Computed values

r2SCAN+rVV10, calibrated gives ZrRhSb [F-43m] (element: Sb) a ¹²¹Sb isomer shift of 2.54 mm/s.